DFT results

zinc-blende GaAs (F-43m), Sn on As's site, charge 0, spin 1/2, about C1 symmetry, nucleus: As with 4 Ga at 2.45 to 2.48 Å, 3.98 Å from the atom with the most spin | PBEsol on HSE06 geometries (remark: probably depends on the cell's size; sensitive to the k-mesh; the isotropic part lacks core polarization; in a test radical the isotropic part was over 25% off the all-electron value) | isotropic ⁷⁵As hyperfine coupling a 13.7 MHz | axial ⁷⁵As hyperfine coupling b (A∥ = a + 2b) 16.7 MHz